Simulation summary

a Ge vacancy near the interface of HfO2 on Ge(001) (1.8 Å into the Ge from interface 1, the upper (001) face of Ge against HfO2, at a site bonded to 4 Ge) was studied in HSE06 hybrid DFT (remark: one site in one model), where its net spin moment (charge state -1) equals 1 μB, its shortest distance across the vacancy, Ge-Ge (charge state -1) equals 3.12 Å and its largest Hirshfeld spin of one atom, on Ge (charge state -1) equals 0.35 μB.